[r²SCAN+rVV10] initially bare 4H-SiC(11-20), after adsorbing 11.2 HCl per nm², 1.07 nm² cell (remark: a rebuilt layer, which a real surface needn't reach): pre-modification mean Bader charge, lifted surface Si bonded to 2 added Cl = 2.74 e, mean Bader charge after the modification, lifted surface Si bonded to 2 Cl of the added atoms = 2.90 e, average length of the intact Si–C back bonds before surface modification (lifted surface Si bonded to 2 added Cl) = 1.762 angstrom, final mean length of the Si–C back bonds that survive modification, for surface Si lifted and bonded to 2 added Cl = 1.906 angstrom
[r²SCAN+rVV10] silicon (111) surface, fully hydrogen-terminated with one H per top Si atom, after adsorbing 1.7 HCl per nm², simulation cell with a 1.15 nm² cross-section parallel to the surface (remark: a rebuilt layer, which a real surface needn't reach): q_Si from Bader analysis before modification, averaged over surface Si that will bond to 1 added H = -0.01 e, mean d(Si–Si) of intact back bonds, pre-modification, surface Si receiving 1 added H = 2.348 angstrom, average length of the unbroken Si–Si back bonds after surface modification, for surface Si atoms with 1 added H attached = 2.325 angstrom